Calculated properties

| Compound | Space group | Case | lab value | Method | Remark | Computed band gap [eV] |
|---|---|---|---|---|---|---|
| CdCoOS | P4/nmm | (100) surface, 11.2 Å film | - | HISS | doubtful: the run may have ended in a false, metastable or unconverged electronic or spin state | 0.0 |
| SrCa$_2$Al | - | (110)-oriented film, thickness: approx. 8 Å, indexing: ordered cell, substitution: La for outermost Ca | - | HSE06 | - | 0.0 |
| tetragonal LaCoBC(1 0 0) slab | P4/nmm | film 9.3 angstroms in thickness | - | HISS | - | 0.0 |
| orthorhombic SrCaInN(0 0 1) slab | Cmcm | film 7.4 angstroms in thickness | - | LDA | - | 0.0 |
| monoclinic ZnSb$_2$ | P2$_1$/c | - | - | HSEsol+SOC | - | 0.7 |
| rhombohedral PtNi$_3$(10$\bar{1}$0) slab | R$\bar{3}$m | film 4.5 angstroms in thickness | - | r²SCAN | - | 0.0 |
| tetragonal SmRu$_2$Ge$_2$ | I4/mmm | - | - | r²SCAN | - | 0.0 |
| L12 NbRu$_3$ | - | - | NbRu3 (phase not stated): band gap = 0 eV (a metal, no gap) | revTPSS | - | 0.0 |